Calculated properties

PET-MAD-S 1.6 (machine-learned potential) predicts that trigonal AuInS2 in P3m1 (remark: without LO-TO splitting) has a highest Γ-point phonon frequency of 308 cm^-1. PET-OMat-S (machine-learned potential) predicts that trigonal ZrTiTaN3 in P3m1 (remark: without LO-TO splitting) has a highest Γ-point phonon frequency of 538 cm^-1. GGA-PBEsol gives tetragonal TaNbIr2 in P4/mmm (biaxial ε∥ = -0.8%, (001) plane) (remark: without LO-TO splitting) a highest Γ-point phonon frequency of 224 cm^-1. MACE-MPA-0 (machine-learned potential) predicts that monoclinic Hf2TiCrN4 in P2/m (remark: without LO-TO splitting) has a highest Γ-point phonon frequency of 495 cm^-1.